crystal & system & functional & remark & E$_{TS}$ − E(separated reactants) [eV] & activation energy from the adsorbed state [eV] & shift of the transition-state energy by the inhibitor, inhibited less uninhibited surface, each at its best site [eV] \\
\hline
W(110) (clean surface) & reaction HfI4 → HfI3* + I* at a full inhibitor layer of aniline (bound by aniline → C6H6N* + ½ H2; 2.7 per nm²), A = 1.48 nm² per cell & rev-vdW-DF2//r²SCAN+rVV10 & not checked against measurements; a higher saddle may lie on the way & -0.60 & 0.15 & 4.10 \\